DFT results

We ran DFT-r2SCAN on a Ga atom (bonded to 4 O; 3.00 Å from the defect) at interstitial H (charge -1; as H on metal; nearest metals Zn at 1.7 Å, Zn at 1.7 Å, Ga at 2.6 Å, Ga at 3.0 Å and Zn at 3.4 Å) in amorphous ternary oxide containing gallium and zinc in a mole ratio of 1 to 1 (remark: not checked against measurements; a learned potential made the glass; the structure isn't a minimum in HSE06; usually not the lowest form at this charge; without the cell's charged background, about 0.2 eV higher per unit of positive charge; with the core hole its sign may differ) and found that its Ga 1s binding energy shift without final-state effects, relative to the Ga average in the defect-free film is 0.40 eV and its initial-state gallium 1s core-electron binding energy minus that of the same atom without the defect is -0.02 eV.

When a Ga atom (bonded to 4 O; 3.34 Å from the defect) at an O vacancy (charge +2; the missing O was bonded to 2 In and 1 Ga; nearest metals In at 2.2 Å, Ga at 2.8 Å, In at 3.0 Å, Zn at 3.2 Å and Ga at 3.3 Å) in amorphous 1:3:2 indium-gallium-zinc oxide is calculated with DFT-r2SCAN (remark: not checked against measurements; a learned potential made the glass; without the cell's charged background, about 0.2 eV higher per unit of positive charge; with the core hole its sign may differ), the Ga 1s binding energy shift without final-state effects, relative to the Ga average in the defect-free film is 0.03 eV and the initial-state gallium 1s core-electron binding energy minus that of the same atom without the defect is 0.09 eV.

When a Ga atom (bonded to 4 O; 3.65 Å from the defect) at interstitial H (charge -1; as a hydroxyl; nearest metals Ga at 2.3 Å, Zn at 2.4 Å, Zn at 2.5 Å, Zn at 2.6 Å and In at 2.6 Å) in amorphous InGaZnO4 (cooled at 3 K/ps) is calculated with DFT-r2SCAN (remark: not checked against measurements; a learned potential made the glass; it may ionize in a larger cell; metals trap two of the electrons, and in HSE06 such forms are almost never as stable as charge +1; without the cell's charged background, about 0.2 eV higher per unit of positive charge; with the core hole its sign may differ), the Ga 1s binding energy shift without final-state effects, relative to the Ga average in the defect-free film is 0.03 eV and the initial-state gallium 1s core-electron binding energy minus that of the same atom without the defect is -0.07 eV.

We ran DFT-r2SCAN on a Ga atom (bonded to 4 O; 2.43 Å from the defect) at interstitial H (charge +1; as a hydroxyl; nearest metals Ga at 2.4 Å, Ga at 2.5 Å, Ga at 3.0 Å, Ga at 3.1 Å and Ga at 3.2 Å) in non-crystalline Ga2O3 (remark: not checked against measurements; a learned potential made the glass; without the cell's charged background, about 0.2 eV higher per unit of positive charge; with the core hole its sign may differ) and found that its Ga 1s binding energy shift without final-state effects, relative to the Ga average in the defect-free film is 0.49 eV and its initial-state gallium 1s core-electron binding energy minus that of the same atom without the defect is 0.58 eV.

We ran DFT-r2SCAN on a Ga atom (bonded to 4 O; 3.73 Å from the defect) at an O vacancy (charge +2; the missing O was bonded to 3 Ga; nearest metals Ga at 2.2 Å, Ga at 2.6 Å, Ga at 2.9 Å, Ga at 3.1 Å and Ga at 3.1 Å) in amorphous ternary oxide containing indium and gallium in a mole ratio of 1 to 5 (remark: not checked against measurements; a learned potential made the glass; without the cell's charged background, about 0.2 eV higher per unit of positive charge; with the core hole its sign may differ) and found that its Ga 1s binding energy shift without final-state effects, relative to the Ga average in the defect-free film is 0.11 eV and its initial-state gallium 1s core-electron binding energy minus that of the same atom without the defect is 0.23 eV.

When a Ga atom (neighbours O at 1.86, 1.88, 1.89 and 2.05 Å; H at 1.70 Å; nearest metal Ga at 2.78 Å; 1.7 Å from the defect) at an O vacancy holding one H (charge +1; as H on metal; the missing O was bonded to 1 In and 3 Ga; nearest metals Ga at 1.9 Å, Ga at 1.9 Å, Ga at 2.2 Å, In at 2.3 Å and Ga at 3.4 Å) in amorphous ternary oxide containing indium and gallium in a mole ratio of 1 to 2 is calculated with DFT-r2SCAN (remark: not checked against measurements; a learned potential made the glass; without the cell's charged background, about 0.2 eV higher per unit of positive charge; with the core hole its sign may differ), the Ga 1s binding energy shift without final-state effects, relative to the Ga average in the defect-free film is 0.23 eV and the initial-state gallium 1s core-electron binding energy minus that of the same atom without the defect is 0.46 eV.

We ran DFT-r2SCAN on a Ga atom (bonded to 5 O; 3.98 Å from the defect) at an O vacancy (charge 0; the missing O was bonded to 1 In and 2 Ga; nearest metals Ga at 1.5 Å, Ga at 1.7 Å, In at 2.7 Å, Ga at 3.3 Å and Zn at 3.6 Å) in amorphous 3:2:1 indium-gallium-zinc oxide (remark: not checked against measurements; a learned potential made the glass; with the core hole its sign may differ) and found that its Ga 1s binding energy shift without final-state effects, relative to the Ga average in the defect-free film is -0.22 eV and its initial-state gallium 1s core-electron binding energy minus that of the same atom without the defect is 0.08 eV.

We ran DFT-r2SCAN on a Ga atom (bonded to 4 O; to 5 O without the defect; 2.65 Å from the defect) at an O vacancy with one H 3.2 Å away (charge -1; as H on metal; the missing O was bonded to 3 In and 1 Ga; the metals nearest to the vacant site are Ga at 1.7 Å, In at 1.8 Å, In at 2.5 Å, Ga at 3.6 Å and Ga at 3.7 Å) in amorphous In-Ga oxide (In:Ga = 1:1) (remark: not checked against measurements; a learned potential made the glass; metals trap two of the electrons, and in HSE06 such forms are almost never as stable as charge +1; without the cell's charged background, about 0.2 eV higher per unit of positive charge; with the core hole its sign may differ) and found that its Ga 1s binding energy shift without final-state effects, relative to the Ga average in the defect-free film is 0.24 eV and its initial-state gallium 1s core-electron binding energy minus that of the same atom without the defect is 0.28 eV.